First-principles data

At the SG4 level, a (100)-oriented tetragonal SrAuP surface (space group I41md) (6.4 Å thin film) (remark: doubtful) shows an average DOS within approximately ±0.2 eV of the Fermi level of 0.404 states/eV per atom.

According to r2SCAN+D3(BJ)-ATM, the (100) surface of Nb2WTiO8 (space group Cmmm) (6.8 Å film) has an average DOS within approximately ±0.2 eV of the Fermi level of 0.435 states/eV per atom.

According to WC, tetragonal MgZrSb (space group P4/nmm) has an average DOS within approximately ±0.2 eV of the Fermi level of 0.286 states/eV per atom.

According to r2SCAN+SOC, a (001)-oriented cubic MgRh4Se8 surface (space group F-43m) (10.4 Å thin film) has an average DOS within approximately ±0.2 eV of the Fermi level of 0.551 states/eV per atom.

According to HSE12s, a (010)-oriented triclinic Sc5SeS5 surface (space group P-1) (16.4 Å thin film) has an average DOS within approximately ±0.2 eV of the Fermi level of 0.286 states/eV per atom.

According to PBEsol, hexagonal Mg6Y2Zr (space group P6/mmm) has an average DOS within approximately ±0.2 eV of the Fermi level of 0.889 states/eV per atom, an isotropic shear modulus μ (Hill approximation) of 27.89 GPa, a VRH-averaged elastic modulus E of 69.65 GPa, an elastic constant C11 of 101.2 GPa, an elastic constant C12 of 23.37 GPa and an elastic constant C13 of 23.00 GPa.

According to AM05, a slab cut parallel to the (101) plane of MnFe2Al3 (film thickness ~8 Å, {310}-oriented with respect to the parent cubic axes, Cd in place of the outermost Al) has an average DOS within approximately ±0.2 eV of the Fermi level of 0.966 states/eV per atom, a spin polarisation near the Fermi level of -61.35 % and a largest atomic spin magnetic moment of 3.004 μB.

At the MS1 level, the (110) surface of Ta6Ru5Rh (space group C2/m) (8.1 Å film) shows an average DOS within approximately ±0.2 eV of the Fermi level of 0.815 states/eV per atom.